According to PET-OMAD-S (machine-learned potential), rock-salt ScSb (space group Fm-3m) has a Hill shear modulus of 36.36 GPa, an E_VRH of 92.57 GPa, a second-order elastic constant C11 of 166.9 GPa, a second-order elastic constant C12 of 18.55 GPa, a second-order elastic constant C44 of 21.57 GPa and a Poisson's ratio (Voigt–Reuss–Hill average) of 0.273.
According to r2SCAN+D3(BJ), trigonal SnTiSe4 (space group P-3m1) has a calculated minimum vertical band gap of 0.447 eV.
According to DFT-LDA, hexagonal Eu2O3 has a D(E) averaged from about 0.2 eV below to about 0.2 eV above EF of 1.889 states/eV per atom, a DOS spin polarization near EF of 100 % and a max. atomic spin moment ms of 6.089 Bohr magnetons.
According to PBEsol+D3(BJ), tetragonal CdSnO2 (space group I4mm) has an enthalpy of formation of -1.24 eV atom⁻¹.
At the DFT (PBE) level, trigonal LaScO3 (space group P-3m1) shows a total (electronic + ionic) dielectric constant of 34.7. As measured, LaScO3 (Pnma) has a static permittivity of 30 (298 K).
At the DFT (PBE) level, monoclinic ScAlSi2O7 (space group C2) shows an effective mass of electrons of 1.81 m_e.
At the non-SCC DFTB (tight binding) level, orthorhombic SiO2 (space group P212121) ((100) biaxial strain, ε = -0.75%) shows a strain-induced change in total energy of 0.346 meV atom⁻¹ and a mean in-plane stress (negative in compression) of -0.505 GPa.
At the DFT (PBEsol) level, orthorhombic MoNbCrN3 (space group Imm2) shows a magnetic moment per atom of 0.45 Bohr magnetons per atom.
At the SevenNet-l3i5 (machine-learned potential) level, rhombohedral Mg3Zn2O5 (space group R-3m) shows an enthalpy of formation of -2.14 eV atom⁻¹.
At the PBE+U level, triclinic Fe3Ag2TeO8 (space group P-1) shows a magnetic moment per atom of 0.29 Bohr magnetons per atom.
According to PET-OMat-S (machine-learned potential), Ga5C3N (space group P63mc) has a frequency of the lowest Γ-point optical mode (negative values denote imaginary frequencies) of 47.93 cm^-1.
At the revPBE level, rhombohedral ScYO3 (space group R3c) shows a calculated minimum vertical band gap of 4.654 eV.
According to WC, hexagonal WNbCo6 (space group P-6m2) (remark: doubtful: it includes the strain energy of another functional's geometry) has an enthalpy of formation of -0.19 eV atom⁻¹.
According to GFN1-xTB (tight binding), rhombohedral In4PAs3 (space group R3m) has a volume of 27.7 Å³ per atom.
At the DFT (PBEsol) level, cubic TaNbW2 (space group F-43m) shows a volume of 16.5 Å³ per atom.
At the PET-OMAD-S+D3(BJ) (machine-learned potential) level, trigonal SnSi5C6 (space group P3m1) shows a second-order elastic constant C44 of 119.9 GPa.
According to PET-OMat-S (machine-learned potential), tetragonal Zn4SnSe5 (space group I4/mmm) has an enthalpy of formation of -0.37 eV atom⁻¹.
According to DFT (PBE), HfMoN2 (space group P-3m1) has a D(E) averaged from about 0.2 eV below to about 0.2 eV above EF of 0.286 states/eV per atom, a mean magnitude of the group velocity on the Fermi surface of 3.790 10⁵ m/s, a Hill shear modulus of 191.5 GPa, an E_VRH of 470.3 GPa, a second-order elastic constant C11 of 469.9 GPa and a second-order elastic constant C12 of 152.3 GPa.
According to DFT (PBEsol), rhombohedral Al4AsSb3 (space group R3m) has an effective mass of electrons of 0.10 m_e.
At the PBEsol+D3(BJ) level, trigonal Ga2AlAsSb2 (space group P3m1) (remark: doubtful: it includes the strain energy of another functional's geometry) shows an enthalpy of formation of -0.09 eV atom⁻¹.
At the DFT (r2SCAN) level, monoclinic Pb5Se2Te3 (space group C2/m) ((001) biaxial strain, ε = -1%) (remark: doubtful) shows a hole effective mass (harmonic mean over directions) of 0.112 m_e.
According to GW (G0W0 from PBE), cubic SnC7 (space group P-43m) has a calculated minimum vertical band gap of 2.418 eV.
According to DFT (PBEsol), orthorhombic MgSnH3 (space group Cmcm) has an enthalpy of formation of 0.24 eV atom⁻¹.
According to MACE-MPA-0 (machine-learned potential), trigonal CaCdCo5Zn5 (space group P3m1) has a volume of 15.1 Å³ per atom.